When the MoSi<sub>2</sub>(10-11) surface reaction SiHBr* → SiH* + Br* (hexagonal crystal structure, Si-terminated slab) is calculated with harmonic transition-state theory on optB88-vdW//rev-vdW-DF2 (remark: the same calculation in rev-vdW-DF2 missed its lab check on barriers), the base-10 logarithm of the forward reaction rate constant in s⁻¹ at 200 °C is 8.7, the base-10 logarithm of the forward reaction rate constant in s⁻¹ at 300 °C is 9.4 and the base-10 logarithm of the forward reaction rate constant in s⁻¹ at 400 °C is 9.9.

When the reaction MoO2(acac)2* → MoO(acac)2* + O* on Mo(110) precovered with 9.1 H per nm² (1.75 nm² cell, acac: acetylacetonate) is calculated with harmonic transition-state theory on optB88-vdW//rev-vdW-DF2 (remark: the same calculation in rev-vdW-DF2 missed its lab check on clean surfaces' barriers; the barrier may be too high, as the path starts above the reactants' lowest state; only an estimate, as no saddle converged; may be too fast, as any rise to the separated fragments isn't counted), the base-10 logarithm of the forward reaction rate constant in s⁻¹ at 200 °C is 6.2, the base-10 logarithm of the forward reaction rate constant in s⁻¹ at 300 °C is 7.3, the base-10 logarithm of the forward reaction rate constant in s⁻¹ at 400 °C is 8.1 and the log10 of the reactive sticking probability at 300 °C, assuming no blocking by the layer is 0.0.

We ran harmonic transition-state theory on r2SCAN+rVV10//rev-vdW-DF2 on the reaction SiH3OC(CH3)(CHC(CH3)(O))* → SiH2OC(CH3)(CHC(CH3)(O))* + H* on Ni/Si-terminated NiSi(111) (remark: the same calculation in rev-vdW-DF2 missed its lab check on barriers; a lower, chelated state may have been missed; the barrier may be too low, as DFT didn't follow the whole path) and found that its base-10 logarithm of the forward reaction rate constant in s⁻¹ at 200 °C is 12.3, its base-10 logarithm of the forward reaction rate constant in s⁻¹ at 300 °C is 12.3 and its base-10 logarithm of the forward reaction rate constant in s⁻¹ at 400 °C is 12.3.

When the surface reaction Ti(C<sub>2</sub>H<sub>5</sub>)(CH<sub>3</sub>)Cl<sub>2</sub>* → Ti(C<sub>2</sub>H<sub>4</sub>)(CH<sub>3</sub>)Cl<sub>2</sub>* + H* on the Al-terminated γ-TiAl(110) surface is calculated with harmonic transition-state theory on rev-vdW-DF2 (remark: this method missed its lab check on barriers; further bonds break past the saddle), the base-10 logarithm of the forward reaction rate constant in s⁻¹ at 200 °C is 3.3, the base-10 logarithm of the forward reaction rate constant in s⁻¹ at 300 °C is 5.0, the base-10 logarithm of the forward reaction rate constant in s⁻¹ at 400 °C is 6.2 and the log₁₀(k_−1/s⁻¹), reverse step, per site with θ = 1 for each reacting adsorbate, T = 300 °C is 4.9.

When N<sub>2</sub>O* → N<sub>2</sub>* + O* on EtCp-precovered Ru(0001) (1.9 EtCp/nm²) (A = 1.59 nm²) is calculated with harmonic transition-state theory on optB88-vdW//rev-vdW-DF2 (remark: the same calculation in rev-vdW-DF2 missed its lab check on clean surfaces' barriers; the barrier may be too high, as the path starts above the reactants' lowest state; the saddle has no imaginary mode on a rigid slab; the saddle is mainly another motion than the bond's breaking), the base-10 logarithm of the forward reaction rate constant in s⁻¹ at 200 °C is 7.9, the base-10 logarithm of the forward reaction rate constant in s⁻¹ at 300 °C is 8.8, the base-10 logarithm of the forward reaction rate constant in s⁻¹ at 400 °C is 9.5, the log₁₀(k_−1/s⁻¹), reverse step, per site with θ = 1 for each reacting adsorbate, T = 300 °C is -14.9 and the log10 of the reactive sticking probability at 300 °C, assuming no blocking by the layer is 0.0.

We ran harmonic transition-state theory on r2SCAN+rVV10//rev-vdW-DF2 on *Al(Me-amd)Cl → *AlCl + *Me-amd on CoAl(110) (Al/Co termination) (Me-amd: N,N'-dimethylacetamidinate) (remark: the same calculation in rev-vdW-DF2 missed its lab check on barriers; the slab's lower magnetic state isn't used) and found that its base-10 logarithm of the forward reaction rate constant in s⁻¹ at 200 °C is 8.5, its base-10 logarithm of the forward reaction rate constant in s⁻¹ at 300 °C is 8.8, its base-10 logarithm of the forward reaction rate constant in s⁻¹ at 400 °C is 9.0 and its log₁₀(k_−1/s⁻¹), reverse step, per site with θ = 1 for each reacting adsorbate, T = 300 °C is 9.1.

When Cl loss from MoCl<sub>5</sub>* to give MoCl<sub>4</sub>* and Cl* on the Si-terminated (110) facet of Mo<sub>3</sub>Si already carrying 5.2 I adatoms per nm² (A = 1.35 nm²) is calculated with harmonic transition-state theory on optB88-vdW//rev-vdW-DF2 (remark: the same calculation in rev-vdW-DF2 missed its lab check on clean surfaces' barriers; an adsorbed state may be short-lived; may be too fast, as any rise to the separated fragments isn't counted), the base-10 logarithm of the forward reaction rate constant in s⁻¹ at 200 °C is 8.7, the base-10 logarithm of the forward reaction rate constant in s⁻¹ at 300 °C is 9.4 and the base-10 logarithm of the forward reaction rate constant in s⁻¹ at 400 °C is 9.9.

When the reaction SiCl3CH3* → CH3* + SiCl3* on Ir(111) is calculated with harmonic transition-state theory on rev-vdW-DF2 (remark: this method missed its lab check on barriers; only an estimate, as no saddle converged), the base-10 logarithm of the forward reaction rate constant in s⁻¹ at 200 °C is 6.2, the base-10 logarithm of the forward reaction rate constant in s⁻¹ at 300 °C is 7.2, the base-10 logarithm of the forward reaction rate constant in s⁻¹ at 400 °C is 7.9, the log₁₀(k_−1/s⁻¹), reverse step, per site with θ = 1 for each reacting adsorbate, T = 300 °C is -2.2 and the log10 of the reactive sticking probability at 300 °C is -4.7.

We ran harmonic transition-state theory on RPBE//rev-vdW-DF2 on the reaction TiI3* → TiI2* + I* on Si/Ti-terminated C54-TiSi2(131) (axes a < b < c) and found that its base-10 logarithm of the forward reaction rate constant in s⁻¹ at 200 °C is 11.5, its base-10 logarithm of the forward reaction rate constant in s⁻¹ at 300 °C is 11.7, its base-10 logarithm of the forward reaction rate constant in s⁻¹ at 400 °C is 11.8 and its log₁₀(k_−1/s⁻¹), reverse step, per site with θ = 1 for each reacting adsorbate, T = 300 °C is 7.3.

We ran harmonic transition-state theory on r2SCAN+rVV10//rev-vdW-DF2 on Ti(CH<sub>3</sub>C(CH<sub>2</sub>)CH<sub>3</sub>)Br<sub>3</sub>* → TiBr<sub>3</sub>* + CH<sub>3</sub>C(CH<sub>2</sub>)CH<sub>3</sub>* on the Al-terminated Al<sub>3</sub>Ti(110) surface (remark: the same calculation in rev-vdW-DF2 missed its lab check on barriers; may include the slab's own magnetism) and found that its base-10 logarithm of the forward reaction rate constant in s⁻¹ at 200 °C is 8.6, its base-10 logarithm of the forward reaction rate constant in s⁻¹ at 300 °C is 9.4 and its base-10 logarithm of the forward reaction rate constant in s⁻¹ at 400 °C is 10.0.

We ran harmonic transition-state theory on RPBE//rev-vdW-DF2 on the reaction SiHOC(CH3)(CHC(CH3)(O))* → SiOC(CH3)(CHC(CH3)(O))* + H* on Si-terminated IrSi(011) (axes b < a < c) and found that its base-10 logarithm of the forward reaction rate constant in s⁻¹ at 200 °C is 6.6, its base-10 logarithm of the forward reaction rate constant in s⁻¹ at 300 °C is 7.8, its base-10 logarithm of the forward reaction rate constant in s⁻¹ at 400 °C is 8.6 and its log₁₀(k_−1/s⁻¹), reverse step, per site with θ = 1 for each reacting adsorbate, T = 300 °C is 11.2.

When cyclo[C(CHCH)CHCHCHCH]* + O* → cyclo[C(CHCH)CCHCHCH]* + OH* on Rh(211) is calculated with harmonic transition-state theory on optB88-vdW//rev-vdW-DF2 (remark: the same calculation in rev-vdW-DF2 missed its lab check on barriers), the log₁₀(k<sub>1</sub>/s⁻¹), forward step, per site with θ = 1 for each adsorbed reactant, T = 200 °C is 3.6, the log₁₀(k<sub>1</sub>/s⁻¹), forward step, per site with θ = 1 for each adsorbed reactant, T = 300 °C is 5.3, the log₁₀(k<sub>1</sub>/s⁻¹), forward step, per site with θ = 1 for each adsorbed reactant, T = 400 °C is 6.5 and the log₁₀(k_−1/s⁻¹), reverse step, per site with θ = 1 for each reacting adsorbate, T = 300 °C is 3.7.

When the reaction NH2* → NH* + H* on Al-terminated Al3Ta(110) is calculated with harmonic transition-state theory on optB88-vdW//rev-vdW-DF2 (remark: the same calculation in rev-vdW-DF2 missed its lab check on barriers), the base-10 logarithm of the forward reaction rate constant in s⁻¹ at 200 °C is -0.6, the base-10 logarithm of the forward reaction rate constant in s⁻¹ at 300 °C is 1.8, the base-10 logarithm of the forward reaction rate constant in s⁻¹ at 400 °C is 3.5 and the log₁₀(k_−1/s⁻¹), reverse step, per site with θ = 1 for each reacting adsorbate, T = 300 °C is 3.2.

We ran harmonic transition-state theory on rev-vdW-DF2 on the reaction AlCl* + H* → Al* + HCl* on Al/Sc-terminated Al<sub>3</sub>Sc(111) (remark: this method missed its lab check on barriers; only an estimate, as no saddle converged) and found that its log₁₀(k<sub>1</sub>/s⁻¹), forward step, per site with θ = 1 for each adsorbed reactant, T = 200 °C is -4.4, its log₁₀(k<sub>1</sub>/s⁻¹), forward step, per site with θ = 1 for each adsorbed reactant, T = 300 °C is -1.2, its log₁₀(k<sub>1</sub>/s⁻¹), forward step, per site with θ = 1 for each adsorbed reactant, T = 400 °C is 1.1 and its log₁₀(k_−1/s⁻¹), reverse step, per site with θ = 1 for each reacting adsorbate, T = 300 °C is 12.7.

When the dissociation of adsorbed RuCl2(CO)2 into adsorbed RuCl2(CO) and adsorbed CO on the Ru/Si-terminated (110) surface of CsCl-type RuSi is calculated with harmonic transition-state theory on r2SCAN+rVV10//rev-vdW-DF2 (remark: the same calculation in rev-vdW-DF2 missed its lab check on barriers; further bonds break past the saddle), the base-10 logarithm of the forward reaction rate constant in s⁻¹ at 200 °C is 4.7, the base-10 logarithm of the forward reaction rate constant in s⁻¹ at 300 °C is 6.2, the base-10 logarithm of the forward reaction rate constant in s⁻¹ at 400 °C is 7.2 and the log₁₀(k_−1/s⁻¹), reverse step, per site with θ = 1 for each reacting adsorbate, T = 300 °C is 5.0.

We ran harmonic transition-state theory on optB88-vdW//rev-vdW-DF2 on SiCl(CH3)2* dissociation into SiClCH3* and CH3* on Co(0001) (remark: the same calculation in rev-vdW-DF2 missed its lab check on barriers) and found that its base-10 logarithm of the forward reaction rate constant in s⁻¹ at 200 °C is 5.9, its base-10 logarithm of the forward reaction rate constant in s⁻¹ at 300 °C is 7.0, its base-10 logarithm of the forward reaction rate constant in s⁻¹ at 400 °C is 7.8 and its log₁₀(k_−1/s⁻¹), reverse step, per site with θ = 1 for each reacting adsorbate, T = 300 °C is 7.3.